Computed values

[HISS] L12 MnNi3, (311) surface plane, film thickness 5.3 Å (remark: doubtful: it includes the strain energy of another functional's geometry): surface energy per unit area = 1.59 J/m2
[DFT-r2SCAN] Nb3V in Fm-3m, (110) surface, 6.8 Å film: surface energy per unit area = 2.28 J/m2
[rMS-RPBEl] Mg2La8In in C2/m, (001) surface plane, film thickness 15.2 Å (remark: doubtful: it includes the strain energy of another functional's geometry): surface energy per unit area = 0.86 J/m2
[CHGNet 0.3.0 (machine-learned potential)] Pt4Cu in I4/m, (110) surface, 12.9 Å film: surface energy per unit area = 1.44 J/m2
[DFT-PBEsol] Sb2OS2 in Cmc21, (110) surface plane, film thickness 11.1 Å: surface energy per unit area = 0.31 J/m2
[DFT-PBEsol] LaRuIn in P-62m, (10-10) surface, 6.4 Å film: surface energy per unit area = 1.08 J/m2
[PET-OMat-S (machine-learned potential)] Mg3AuZn2 in P4/mmm, (110) surface plane, film thickness 9.3 Å: surface energy per unit area = 0.67 J/m2
[DFT-r2SCAN] CaZrP2 in R3m, (11-20) surface, 7.6 Å film: surface energy per unit area = 1.11 J/m2
[MACE-MPA-0 (machine-learned potential)] double perovskite MgLa2PtO6, (010) surface plane, film thickness 8.5 Å: surface energy per unit area = 1.23 J/m2
[PET-MAD-S 1.6 (machine-learned potential)] Ag5Cu4 in Fmmm, (010) surface plane, film thickness 6.1 Å: surface energy per unit area = 1.23 J/m2
[DFT-HSE06] Ir3Zn7 in C2/m, (010) surface plane, film thickness 7.7 Å (remark: doubtful: it includes the strain energy of another functional's geometry): surface energy per unit area = 1.56 J/m2
[SG4] W5Ag2 in C2/m, (110) surface plane, film thickness 8.7 Å (remark: doubtful: it includes the strain energy of another functional's geometry): surface energy per unit area = 2.98 J/m2
[HISS] LiNi2Si in Fm-3m, (110) surface plane, film thickness 9.7 Å (remark: doubtful: it includes the strain energy of another functional's geometry): surface energy per unit area = 1.32 J/m2
[PET-OMAD-S (machine-learned potential)] Ba2CdP2 in Cmc21, (100) surface plane, film thickness 4.4 Å: surface energy per unit area = 0.56 J/m2
[DFT-HSE06] Ti2Ga3 in P4/m, (110) surface plane, film thickness 17.6 Å (remark: doubtful: it includes the strain energy of another functional's geometry): surface energy per unit area = 2.19 J/m2
[DFT-PBEsol] Sr2HgAsSb in Cmc21, (100) surface plane, film thickness 9.2 Å: surface energy per unit area = 0.70 J/m2
[r2SCAN+D3(BJ)] Sc5AuCu4 in P4/mmm, (110) surface, 9.2 Å film: surface energy per unit area = 1.65 J/m2
[HISS] Y2InSn2 in P4/mbm, (100) surface plane, film thickness 7.7 Å (remark: doubtful: it includes the strain energy of another functional's geometry): surface energy per unit area = 0.77 J/m2
[DFT-r2SCAN] Ru2Co5 in R-3m, (10-11) surface plane, film thickness 11.0 Å: surface energy per unit area = 2.38 J/m2
[PET-MAD-S 1.6 (machine-learned potential)] MgPb2SSe2 in Imm2, (100) surface plane, film thickness 8.1 Å: surface energy per unit area = 0.44 J/m2
[DFT-PBEsol] MgS in P63mc, (10-10) surface plane, film thickness 3.5 Å: surface energy per unit area = 0.80 J/m2
[r2SCAN+rVV10] Heusler HfNi2Sn, (110) surface plane, film thickness 4.4 Å: surface energy per unit area = 1.84 J/m2
[DFT-PBEsol] Ba3Ca in P-6m2, (11-20) surface, 6.3 Å film (remark: doubtful: a label or description may not fit the structure that was computed): surface energy per unit area = 0.39 J/m2
[WC] Rb4OBr2 in I4/mmm, (001) surface plane, film thickness 8.5 Å (remark: doubtful: it includes the strain energy of another functional's geometry): surface energy per unit area = 0.08 J/m2